Simulation summary

According to r²SCAN, Zr2RuAu (P4/mmm) has an ε<sub>2</sub>^inter(3 eV) of 13 and an ε<sub>2</sub>^inter(5 eV) of 11.

At the r²SCAN level, ZnAuNb<sub>3</sub> (P2<sub>1</sub>3, no. 198) shows an ε<sub>2</sub>^inter(3 eV) of 19 and an ε<sub>2</sub>^inter(5 eV) of 7.9.

At the r²SCAN level, ScZr5Al6 (Immm) shows an ε<sub>2</sub>^inter(3 eV) of 14 and an ε<sub>2</sub>^inter(5 eV) of 9.8.

According to r²SCAN, MgCoIrGa (F-43m) has an ε<sub>2</sub>^inter(3 eV) of 9.1 and an ε<sub>2</sub>^inter(5 eV) of 7.0.